1. Si₂HCl₅ [No. 14], under 1 GPa pressure: r²SCAN+D3(BJ) (remark: doubtful) conduction-band effective mass 2.17 m0
2. AlCuSiTe₄ [No. 82]: PBEsol conduction-band effective mass 0.48 m0
3. CuC₄N₆ [No. 136]: LDA (remark: doubtful) conduction-band effective mass 5.49 m0
4. WK₃O₄F [No. 215]: HSE06 conduction-band effective mass 0.62 m0